When Mn2Co2SbAs (space group P-4m2) (1 + 1 superlattice) is calculated with PBE, the volume is 15.3 Å³/atom. We ran rev-vdW-DF2 on SnTiS2Te2 (space group P3m1, No. 156) and found that its density of states within about 0.4 eV of the Fermi level is 0.473 states/eV per atom. When cubic perovskite lanthanum aluminum oxide is calculated with PBEsol+D3 (remark: doubtful), the hole mass (harmonic mean over directions) is 0.882 m_e. We ran PET-OMat-S (machine-learned potential) on Zn2Cd2SeTe3 (space group Pmm2, No. 25) and found that its shear modulus (Hill average) is 17.90 GPa, its Young's modulus (Hill average) is 46.79 GPa, its Poisson's ratio (Hill average) is 0.307, its longitudinal speed of sound in a polycrystal is 3.438 km/s, its transverse speed of sound in a polycrystal is 1.814 km/s and its elastic Debye temperature is 191.8 K. We ran MACE-MPA-0 (machine-learned potential) on Ta2CN (space group P-6m2, No. 187) (periodic 3/3 multilayer) and found that its volume is 11.2 Å³/atom. When Zn2SeS (space group Pmn2_1, No. 31) is calculated with PBEsol, the formation energy is -0.74 eV/atom. We ran SevenNet-0 (machine-learned potential) on zinc blende SiGe (periodic 1/1 multilayer) and found that its volume is 21.9 Å³/atom. When Mo2NbTi (space group C2/m, No. 12) is calculated with PBE, the density of states within about 0.4 eV of the Fermi level is 1.045 states/eV per atom. We ran TPSS on TiHfGe2 (space group Pmma, No. 51) and found that its density of states within about 0.4 eV of the Fermi level is 0.515 states/eV per atom. We ran PBEsol on AuPt (space group Cmmm, No. 65) (periodic 3/3 multilayer) and found that its volume is 16.1 Å³/atom. We ran mBJ on PtNiZr2Ge2 (space group P-4m2, No. 115) (periodic 1/1 multilayer) and found that its computed band gap is 0.44 eV. When SnGe3TeSe2S (space group Pm, No. 6) (periodic 2/2 multilayer) is calculated with rev-vdW-DF2, the formation energy is -0.26 eV/atom.